We ran HSE06 on Au on Si's site next to interstitial Na in diamond cubic Si in Fd-3m (charge +1, spin 1/2, about Cs symmetry, nucleus: Si with 3 Si at 2.28 to 2.47 Å, 1 Au at 2.49 Å and 1 Na at 2.57 Å, 3.84 Å from the atom with the most spin) (remark: the ground state is unsure; rough, as it's sensitive to the k-mesh; the isotropic part lacks core polarization) and found that its isotropic part of the ²⁹Si hyperfine tensor is 26.2 MHz and its ²⁹Si anisotropic HFCC A_aniso (A∥ = A_iso + 2A_aniso) is 4.12 MHz.
We ran HSE06 ΔSCF on r2SCAN+rVV10 geometries on a surface Ge atom (bonded to 3 Ge, and to Si of the adsorbate; 0.4 Å below the adsorbate-free surface's top heavy atom) beside reacted SiH3Cl (split into SiH3 (on Ge) and Cl (on Ge)) on pristine p(2×2)-reconstructed Ge(100) with buckled dimers (θ = 0.78 nm⁻²) (remark: its lab check passed, but had no case like this; a 3p hole stands in for the 3d one; other products may be lower) and found that its Ge 3d5/2 core-level binding energy (CLBE, from the surface's pre-adsorption vacuum level, aligned to one measured peak) is 33.88 eV and its Ge 3d5/2 BE shift from the substrate signal is 0.06 eV.
When a single Na adatom on TiN(111), with a full layer of NH in the places of the next N is calculated with rev-vdW-DF2 (remark: the same calculation in r2SCAN+rVV10 missed its lab check on barriers; an idealized termination), the activation energy for adatom hopping along the easiest direction is 0.272 eV.
When the complex formed by a P-for-Si substitution and a P-for-Si substitution in alpha-quartz silica in P3221 (M_tot = 1 μ_B at q = -1, M_tot = 0 μ_B at q = -2, metastable state at q = -2) is calculated with HISS + one-dimensional multiphonon theory with HSE06 coupling (remark: one charge is never the lowest (negative U); it has rearranged away from the named sites; one vibration describes it poorly; the repulsion is overstated; depends on where the coupling is taken; such values missed their lab check badly, and real capture can be far faster), the direct multiphonon-emission cross section for conduction-band electron capture at 300 K, q = -1 is 3.3e-24 cm².
When SiCl2I2* on Co/Si-terminated CoSi2(110) is calculated with rev-vdW-DF2 (remark: this method missed its lab check), the adsorption energy ΔE_ads (exothermic negative) is -1.00 eV and the ΔEf [HCl(g)/SiH4(g)/HI(g)/H2(g) reference] is -3.86 eV.
We ran r2SCAN on an O atom (bonded to 2 In, 1 Ga and 1 Zn; 2.84 Å from the defect) at an O vacancy holding one H (charge +1; as H on metal; the missing O was bonded to 1 In, 2 Ga and 1 Zn; nearest metals Ga at 1.8 Å, Zn at 1.8 Å, In at 2.2 Å, Ga at 2.9 Å and In at 3.7 Å) in amorphous indium gallium zinc oxide with an atomic ratio of In:Ga:Zn = 2:1:1 (remark: such values missed their lab check; a learned potential made the glass) and found that its ¹⁷O QCC (C_Q) is 2.24 MHz and its EFG asymmetry parameter η is 0.60.
We ran HSE06 on r2SCAN geometries on Sb on Al's site at the Al core of the 90° Shockley partial in aluminum antimonide (AlSb) in F-43m (Burgers vector 1/6⟨112⟩, line along ⟨110⟩, glide plane (111), core structure: glide set, with the double-period reconstruction, one defect per 17.5 Å of line) (remark: not checked against measurements) and found that its most stable charge state at the dislocation core with the Fermi level at mid-gap is 1 e, its most stable charge state in the bulk with the Fermi level at mid-gap is 1 e, its charge transition level ε(+2/+1) in the bulk, relative to the VBM is 0.52 eV, its charge transition level ε(+1/0) in the bulk, relative to the VBM is 0.91 eV and its charge transition level ε(0/-2) in the bulk, relative to the VBM is 1.73 eV.
When the reaction P-O + CH3OH → P-OCH3 + H-O of one molecule with one P-O bond in borophosphosilicate glass with three B and two P to 14 Si (modelled as Si28B6P4O75) (at one 1.56 Å bond picked for a low transition state, with the attacked P bonded to 4 O, and the leaving O to 1 P and 1 Si at an angle of 147° to the bond) is calculated with r2SCAN+rVV10 (remark: not checked against measurements; the glass is a bond-switching model), the reactant complex energy with respect to the isolated molecule and the empty glass is -0.65 eV.
When an O atom (neighbours Zn at 2.02 Å (which has 5 O), Zn at 2.13 Å (5 O), In at 2.17 Å (5 O), In at 2.19 Å (5 O); 2.45 Å from the defect) at an O vacancy (charge 0; the missing O was bonded to 2 In and 3 Zn; nearest metals Zn at 2.0 Å, In at 2.0 Å, Zn at 2.1 Å, In at 2.2 Å and Zn at 2.5 Å) in amorphous InZnO_x (In/Zn = 1/2) is calculated with LAK with a full core hole on r2SCAN geometries (remark: such values missed their lab check; a learned potential made the glass; it may ionize in a larger cell), the O K-edge XANES onset shift (same atom, with defect minus without) is -0.27 eV and the O K-edge XAS centroid shift vs. the same atom in the defect-free structure is 0.00 eV.
When thermal ALD of Ir on Ir(211) using CpIr(COD) and O2 (doses: 10 Pa for 2 s then 100 Pa for 10 s, with 5 s purges, cod: 1,5-cyclooctadiene) is calculated with a mean-field microkinetic model on rev-vdW-DF2 (worse than guessing on published processes) (remark: this model missed its lab check; every site acts as a step edge in the model; the precursor already loosens a ligand as it lands; the model has no sink for the precursor's carbon, so any that stays limits growth; crowding rests on a rough rule; rests on which adsorbates are assumed to crowd each other; the precursor may go on decomposing, so the real window may end far lower; the film may be impure), the minimum temperature of the ALD window, scanned from 50 to 400 °C is 250 °C.
When an ordered monolayer of the phosphonic acid C6H7O3P (R-PO(OH)2 → RPO3H* + H*, R = phenyl, H* on a surface anion) on bare wurtzite ZnO(10-10) (2.39 molecules per nm², 2 per cell) is calculated with rev-vdW-DF2 (remark: protons moved, so the layer isn't quite the equation's product), the mean molecule–substrate bond count is 2 per molecule and the average O(molecule)–Zn(surface) bond distance is 1.94 Å.
When CH2NH adsorbed on Al-terminated Ni2Al3(10-11) is calculated with optB88-vdW//rev-vdW-DF2 (remark: the same calculation in rev-vdW-DF2 missed its lab check), the adsorption energy ΔE_ads (exothermic negative) is -2.68 eV and the formation energy E_f with respect to gaseous CH4, NH3 and H2 is -0.33 eV.